Computed values

## BaGa2O(AsO4)2 [C2]
r²SCAN+U results
ΔH$_f$: -1.99 eV/atom

## Pr2PbS4 [I-42d]
r²SCAN+rVV10 results
ΔH$_f$: -1.90 eV/atom

## CdS$_2$O$_3$·2H$_2$O [P2$_1$/c]
r²SCAN+D4 results
ΔH$_f$: -1.12 eV/atom

## SrPd$_2$Al [Pmmn]
DFT (r2SCAN) results
ΔH$_f$: -0.79 eV/atom

## SmAuAs$_2$ [Pnma]
DFT (r2SCAN) results
ΔH$_f$: -0.87 eV/atom

## FeIr2 [Cmmm]
DFT (r2SCAN) results
ΔH$_f$: -0.10 eV/atom

## α-Fe$_6$Ga$_5$
DFT (r2SCAN) results
ΔH$_f$: -0.11 eV/atom

## YbC$_6$ [P6$_3$/mmc]
DFT (r2SCAN) results
ΔH$_f$: -0.06 eV/atom

## YPtSn [Pnma]
DFT (r2SCAN) results
ΔH$_f$: -1.17 eV/atom

## Rh$_4$ZnSi$_2$ [C2/m]
DFT (r2SCAN) results
ΔH$_f$: -0.56 eV/atom

## monoclinic WO$_3$ [P2$_1$/c]
r²SCAN+U results
ΔH$_f$: -2.20 eV/atom
observed: formation enthalpy -200.84 kcal/mol (298 K, yellow form)

## Y$_3$Pd$_5$ [Cmcm]
DFT (r2SCAN) results
ΔH$_f$: -0.93 eV/atom

## CaRhCu [Pnma]
DFT (r2SCAN) results
ΔH$_f$: -0.17 eV/atom

## NdPdBi [F-43m]
r²SCAN+rVV10 results
ΔH$_f$: -1.07 eV/atom

## LiFe$_6$Ge$_4$ [R-3m]
DFT (r2SCAN) results
ΔH$_f$: -0.11 eV/atom

## Ta$_3$SBr$_7$ [Cm]
r²SCAN+rVV10 results
ΔH$_f$: -1.09 eV/atom

## K$_2$LiInAs$_2$ [Cmce]
DFT (r2SCAN) results
ΔH$_f$: -0.73 eV/atom

## orthorhombic CdP$_2$
hybrid DFT (HSE06) results
ΔH$_f$: -0.20 eV/atom

## Hf$_4$CN [Imma]
DFT (r2SCAN) results
ΔH$_f$: -1.03 eV/atom

## Y5N4 [P-3m1]
DFT (r2SCAN) results
ΔH$_f$: -1.72 eV/atom

## Ac$_5$GeTe$_4$ [I4/m]
r²SCAN+rVV10 results
ΔH$_f$: -1.68 eV/atom

## MgCoZr(PO$_4$)$_3$ [R3c]
r²SCAN+U results
ΔH$_f$: -2.63 eV/atom

## FeSbTe [P2$_1$/c]
r²SCAN+rVV10 results
ΔH$_f$: -0.01 eV/atom

## hexagonal YGaO$_3$ [P6$_3$cm]
DFT (r2SCAN) results
ΔH$_f$: -2.99 eV/atom